At the r2SCAN+rVV10 level, gamma-Ag2WO4 in Fd-3m shows a volume of 14.3 Å3/atom.